Simulation summary

| formula | symmetry | case | functional | remark | density of states within about 0.2 eV of the Fermi level [states/eV per atom] |
|---|---|---|---|---|---|
| intermetallic Ti2WPt3 | P3m1, trigonal | P = 12 GPa | DFT (r2SCAN) | doubtful: the average over energy may be far from the value at the Fermi level itself, and can even change the other way | 0.707 |